bare rutile GeO2(110), ordered monolayer of the carboxylic acid C9H18O2 (R-COOH → RCOO* + H*, R = octyl, H* on a surface anion), grafting density 2.8 molecules/nm², 1 per simulation cell | rev-vdW-DF2 (remark: sensitive to the slab's thickness) | n(gauche) for the tail bonds: 0 per cell | average number of bonds anchoring the adsorbate to the surface: 2 per molecule | average adsorbate–substrate bond length d(O–Ge): 2.02 Å